DFT results

In2GaAl2N5 in R3m; DFT-LDA; ΔE_f -0.84 eV per atom
paraelectric LiNbO3 in R-3c; PBE0@PBE; calculated energy band gap 5.21 eV [experiment: LiNbO3 (R3c): band gap = 4.0 eV (approximate)]
SiO2 in No. 182; HSE06@PBE; calculated energy band gap 7.24 eV [experiment: SiO2 (quartz, P3121): band gap = 9.0 eV (approximate)]
Fe2CoNi in P4/mmm, +0.5% uniaxial strain along [001]; PET-OMat-S (machine-learned potential); strain energy 0.102 meV atom⁻¹; axial stress under uniaxial loading (tensile positive) 0.559 GPa
CaTiCd4Sb4 in P2/m; PET-OMat-S (machine-learned potential); mean atomic volume 27.6 Å³ per atom
WSe3 in P6/mmm; PBE+D3(BJ); DOS near E_F (about ±0.4 eV) 0.744 states/eV per atom; relative energy vs. the P-421m polymorph 137.9 meV atom⁻¹
InGaSe2, two-dimensional crystal, uniaxially strained by +3.2% along a shortest lattice vector, transverse dimensions unchanged; HSE03 (remark: doubtful); electron affinity (EA) 4.46 eV
MnCoPd3Fe3 in No. 25; SevenNet-l3i5 (machine-learned potential); ΔE_f -0.06 eV per atom
Pt2CoNiSi4 in No. 6; PET-OMat-S (machine-learned potential); mean atomic volume 13.7 Å³ per atom
YOs4Sb12 in No. 204; WC (remark: doubtful: it includes the strain energy of another functional's geometry); ΔE_f -0.06 eV per atom
LiAlH4 in No. 215, (110) in-plane biaxial strain of +1.5%; PBEsol+D3; calculated E_g^dir 5.059 eV
TaNbCN in Pm, +2% biaxial strain in the (001) plane, other dimensions held; DFT (PBEsol); DOS near E_F (about ±0.2 eV) 0.565 states/eV per atom; strain energy 21.48 meV atom⁻¹; half-trace of the in-plane stress tensor (compression negative) 15.17 GPa
MnCoB2 in Pmn21, -1.2% uniaxial strain along [001]; CHGNet 0.3.0 (machine-learned potential); mean atomic volume 8.0 Å³ per atom
InGa2Sb3 in No. 156; DFT (PBEsol); density 5.606 g/cm³; avg. NN distance r_NN 2.681 angstrom; unit-cell parameter a 4.406 angstrom; cell length c 21.83 angstrom; average nearest-neighbor distance at the 4-coordinate Sb site 2.710 angstrom
Sn6PAs3 in No. 166, at p = 2 GPa; DFT (r2SCAN) (remark: doubtful); DOS near E_F (about ±0.2 eV) 0.279 states/eV per atom
CdSnW2O8 in No. 3; DFT (PBE) (remark: doubtful); electron effective mass m* 1.72 m₀